First-principles data

| Formula | Space group | System | Method | Result |
|---|---|---|---|---|
| akimotoite (magnesium metasilicate) | R3̄, #148 | -1.5% biaxial strain in the (11-20) plane | DFT (PBEsol) | median of the optical transition energies 13.05 eV; strain energy per atom 5.609 meV per atom; average in-plane stress (σxx + σyy)/2 (tensile > 0) -6.537 GPa |
| TaSe₅ | Cmcm, #63 | at 4.5 GPa | HSE06+D3(BJ) | cell volume per atom 20.2 Å³/atom |
| PdNiFe₂Te₈ | C2/m, #12 | - | DFT (PBEsol) | total magnetic moment per atom 0.10 μB per atom |
| CoCu5 | P4/mmm | - | DFT (PBEsol) | DOS near EF (about ±0.2 eV) 0.612 states/eV per atom; spin polarization near the Fermi level -50.00 %; maximum local spin moment 1.614 μ_B; atomic orbital magnetic moment (most magnetic element) 0.093 μ_B |